tetragonal Ca3Ga2O6 [No. 139], (101) face, 7.4 Å thick layer | LDA | valence band maximum below the vacuum level 5.58 eV
tetragonal Fe2PdPtSb4Ti4 [No. 82] | HSE06 | computed band-gap energy 1.35 eV
monoclinic NbSe4 [No. 15] | MVS | average DOS within approximately ±0.4 eV of the Fermi level 0.235 states/eV per atom
tetragonal Bi2LaSn [No. 123], neutral He interstitial (He_i), supercell size: 32 atoms | r2SCAN | largest host-atom relaxation distance 0.320 Å